DFT results

crystal; space group; case; theory; remark; defect formation energy [eV]
La2RhNi8Al intermetallic; Cmmm; neutral V_La, 36-atom cell, from the pure elements; r2SCAN+rVV10; -; 4.91
Hf2ZrS4Te2; P-3m1; neutral V_Te, 36-atom cell, from the pure elements; MACE-MPA-0 (machine-learned potential); doubtful: it includes the strain energy of another functional's geometry; 2.15